Q: What does r2SCAN meta-GGA give for the lanthanum cobalt nitride LaCoN3 (P-1)?
A: The calculated widest gap near the Fermi level is 0.525 eV and the calculated gap between filled and empty levels is 0.525 eV.

Task: estimate the r2SCAN meta-GGA result for Zn_Fe in ordered Sr0.75Ca0.25FeO3 (P4/mmm) (substitution level 1/8) (remark: doubtful).
Answer: substitution energy 1.41 eV

Q: What does DFT (PBEsol) give for L12 UPb3(111) surface (10.9 Å thick layer) (remark: not the ground state; doubtful)?
A: The magnetic moment is 0.01 μB per atom.

Q: What does DFT (PBEsol) give for Sc_Ti in TiNi2ZnAl4 intermetallic (I4/mmm) (substitution level 1/4) (remark: doubtful: it relaxed to a cell whose proportions differ from the given one's by over 8%)?
A: The substitution energy is 0.10 eV.

Q: What does HSE06 hybrid DFT give for the (010) facet of tantalum titanium carbide Ta2Ti3C5 (Immm) (8.7 Å thick layer)?
A: The work function is 3.80 eV.

Q: What does HSE06 hybrid DFT give for a film, in (100) orientation, of SrPdAl3 intermetallic (approx. thickness 13 Å, Sn instead of the outermost Al)?
A: The work function is 3.94 eV.

Task: estimate the r2SCAN meta-GGA result for a neutral Ru vacancy in SrPdRuGe2 (I-4m2) (25-atom cell).
Answer: density of states within about 0.4 eV of the Fermi level 0.378 states/eV per atom

Task: estimate the r²SCAN+D3(BJ)-ATM result for ordered Mg0.5Zn0.5S(001) surface (Pnma) (13.7 Å thick layer).
Answer: ionization energy 5.92 eV